Computed values

- Y$_{4}$HfZrZn$_{6}$ (C2/m, #12): BEEF-vdW enthalpy of formation -0.28 eV atom⁻¹
- ScRhPdCu (Pmmm, #47): DFT (LDA) (remark: doubtful: it includes the strain energy of another functional's geometry) enthalpy of formation -0.66 eV atom⁻¹
- ScIn$_{2}$AlN$_{4}$ (Cmmm, #65): DFT-HSE06 theoretical E$_{g}$^dir 2.145 eV
- MgWRh$_{2}$ (P4/mmm, #123), biaxially strained by +4.5% in the (100) plane, cell otherwise fixed: DFT-PBEsol wavenumber of the lowest-lying optical phonon at the Brillouin zone centre (negative if imaginary) 113.2 cm⁻¹
- TaCuGaAl (Pmmm, #47): DFT-r2SCAN density 9.715 g cm⁻³, nearest-neighbor distance averaged over all atoms 2.715 Å, a-axis lattice constant 3.790 Å, b-axis length 3.888 Å, unit cell dimension c 3.958 Å, mean bond length between the Ta site and its 12 nearest neighbours 2.743 Å
- VNbW$_{2}$C$_{2}$ (Pm, #6): DFT-PBEsol wavenumber of the lowest-lying optical phonon at the Brillouin zone centre (negative if imaginary) 141.7 cm⁻¹, λ$_{ep}$ 0.317, electronic MFP λ$_{e}$ (T = 300 K) 8.935 nm
- NiSnO$_{2}$ (P6$_{3}$/mmc, #194): PET-OMat-S (machine-learned potential) (remark: not the ground state) wavenumber of the lowest-lying optical phonon at the Brillouin zone centre (negative if imaginary) 19.04 cm⁻¹
- MgCa$_{2}$F$_{6}$ (P$\bar{3}$1m, #162): PET-MAD-S 1.6+D3(BJ) (machine-learned potential) elastic stiffness c44 51.08 GPa, polycrystalline Poisson's ratio ν (Hill average) 0.306, longitudinal sound velocity v$_{l}$ (polycrystalline) 6.542 km/s, transverse sound velocity v$_{t}$ of the polycrystalline aggregate 3.456 km/s, θ$_{D}$^el 485.8 K
- Ti$_{5}$S$_{2}$Se$_{6}$Te$_{2}$ (P3m1, #156), (0001) biaxial strain, ε = +2%: vdW-DF3-opt2 density of states within about 0.4 eV of the Fermi energy 0.475 states/eV per atom, strain energy 6.633 meV per atom, direction-averaged in-plane stress σ$_{ip}$ (positive for tension) 2.337 GPa
- Au2Cu (C2/m): DFT-PBEsol density of states within about 0.4 eV of the Fermi energy 0.300 states/eV per atom
- LiGaC (F-43m): PET-OMat-S+D3(BJ) (machine-learned potential) incompressibility 119 GPa
- Bi$_{2}$O$_{2}$Te (bismuth oxytelluride) (I4/mmm, #139), biaxially strained by +1.6% in the (001) plane, cell otherwise fixed: DFT-r2SCAN strain energy 6.862 meV per atom, direction-averaged in-plane stress σ$_{ip}$ (positive for tension) 3.242 GPa